| formula | case | method | remark | result |
|---|---|---|---|---|
| 180° domain wall on the (010) plane of Pca2_1 HfO2 | with the tetragonal pattern kept and the polar layers in register | r2SCAN+rVV10 | - | d_mean(Hf) inside a domain 2.143 Å; mean bond length of Hf at the wall 2.160 Å; average Hf bond length at the saddle point of domain-wall motion 2.200 Å |
| 180° domain wall on the (100) plane of Pca2_1 Hf0.5Zr0.5O2 | with the tetragonal pattern reversed and the polar layers shifted by half a cell, cations ordered in planes that alternate along c | r2SCAN+rVV10 | - | d_mean(Hf) inside a domain 2.144 Å; d_mean(Zr) inside a domain 2.160 Å; mean bond length of Hf at the wall 2.216 Å; mean bond length of Zr at the wall 2.145 Å; average Hf bond length at the saddle point of domain-wall motion 2.205 Å; average Zr bond length at the saddle point of domain-wall motion 2.170 Å |
| 180° domain wall on the (010) plane of Pca2_1 Hf0.821Y0.089Nb0.089O2 | with the tetragonal pattern reversed and the polar layers in register, which is locally Pbca, one random arrangement of 168 sites | r2SCAN+rVV10 | - | d_mean(Hf) inside a domain 2.147 Å; d_mean(Y) inside a domain 2.274 Å; d_mean(Nb) inside a domain 2.071 Å; mean bond length of Hf at the wall 2.145 Å |
| α-PbO2-type polymorph of TiO2 with 3 substitutional Hf (Ti site) per 8 TiO2 units | one quasi-random cell, stress-free, space group P1 | r2SCAN+rVV10 | not checked against measurements; the α-PbO2-type cell's phonons weren't tested | avg. bond distance for Hf 2.060 Å; effective coordination number of Hf 5.8; avg. bond distance for Ti 1.943 Å; effective coordination number of Ti 5.3 |